Simulation summary

Crystal & Symmetry & Theory & Result \\
\hline
K$_6$PdF$_{12}$ & R-3, No. 148 & DFT-r2SCAN & volume 19 Å³ per atom \\
KBiHg$_2$F$_8$ & Pmmm, No. 47 & DFT-r2SCAN & distance to the next valence band 0.24 eV \\